Computed values

OH-terminated α-cristobalite SiO2(101) with 4.9 single Si-OH groups per nm², band of the antisymmetric N-C stretch of CH3 bonded to N (the higher in wavenumber of 2 such; 2 modes per cell) at the reacting site after the step O-H* + HfCp(NMe2)3 → O-Hf(NMe2)3* + CpH, cell area 1.6 nm² / r²SCAN+rVV10 (remark: not checked against measurements; the product may have lower forms) / infrared intensity (per cell, field normal to the surface): 25 km/mol